Formula, Symmetry, System, expt., Theory, Remark, Calculated lowest direct band-gap energy E_dir [eV]
rhombohedral C4Si, R-3m, -, -, r2SCAN, -, 3.219
Sn2Ge3SeTe4, Cm, "(010) surface, 6.3 Å film", -, HSE06, "doubtful: the k-mesh, or the interpolation on it, may be too coarse", 0.746
rhombohedral calcium dichloride, R-3m, -, "CaCl2 (Pnnm): band gap = 10.5 eV (single crystal, XPS and quantum yield)", HSE06@PBE, -, 6.885
trigonal Ga2AlAs3, P3m1, -, -, HSE06@PBE, -, 1.180